Computed values

formula, symmetry, case, method, remark, total magnetic moment per atom [Bohr magnetons per atom]
(100) CoGaGe surface, "P4/nmm, no. 129", slab thickness = 11.8 Å, GGA-PBEsol, -, 0.02
CoAgAl2, P-3m1, -, PBEsol+SOC, -, 0.18
Fe2PVO7, -, "(010) film, ~8 Å thick ({11-20} of the parent hexagonal lattice), outermost O replaced by S", GGA-PBEsol, -, 0.73
Cu3Nb2O8, "P-1, no. 2", -, r²SCAN, not the ground state, 0.23
MgTiCuIn, -, "(110) film, thickness ≈ 11 Å, Al substituted for the outermost In", GGA-PBEsol, -, 0.15
CsRbCdNiF6, F-43m, -, PBEsol+U+SOC, not the ground state, 0.20
U3O8, P-62m, -, LDA+U, -, 0.18
V3PO7, -, "(11-20) film, roughly 8 angstroms thick, using the ordered phase's crystallographic axes, outermost vanadium atoms replaced by titanium", HISS, -, 0.45